Calculated properties

At the r2SCAN level, calcium indium germanide (CaInGe) in C2/m shows a Bader partial charge averaged over Ca sites of 1.36 e, a Bader partial charge averaged over In sites of -0.17 e and a Bader partial charge averaged over Ge sites of -1.19 e.
According to r2SCAN+U, SnVO(PO4) in P-1 has a Bader partial charge averaged over Sn sites of 1.48 e, a Bader partial charge averaged over V sites of 2.02 e, a Bader partial charge averaged over P sites of 3.88 e and a Bader partial charge averaged over O sites of -1.48 e.